First-principles data

## amorphous InGaZnO4 of low density (5.53 g/cm³), O atom (bonded to 1 In and 2 Zn; 3.83 Å from the defect) at interstitial H (charge +1; as a hydroxyl; nearest metals Zn at 2.4 Å, Ga at 2.6 Å, Ga at 2.6 Å, In at 3.1 Å and Zn at 3.2 Å)
DFT (r2SCAN) results
remark: not checked against measurements; a learned potential made the glass; without the cell's charged background, about 0.2 eV higher per unit of positive charge; with the core hole its sign may differ
initial-state O 1s binding-energy shift (relative to its element's mean in the defect-free film): 0.06 eV
initial-state O 1s binding-energy shift (relative to the same atom without the defect): 0.00 eV

## a-InGaZnO (In:Ga:Zn = 1:2:1), O atom (bonded to 1 Ga and 2 Zn; 3.52 Å from the defect) at an O vacancy (charge +2; the missing O was bonded to 1 Ga and 3 Zn; nearest metals Zn at 2.2 Å, Zn at 2.4 Å, Ga at 2.7 Å, Zn at 2.9 Å and In at 3.5 Å)
DFT (r2SCAN) results
remark: not checked against measurements; a learned potential made the glass; without the cell's charged background, about 0.2 eV higher per unit of positive charge; with the core hole its sign may differ
initial-state O 1s binding-energy shift (relative to its element's mean in the defect-free film): -1.01 eV
initial-state O 1s binding-energy shift (relative to the same atom without the defect): -0.38 eV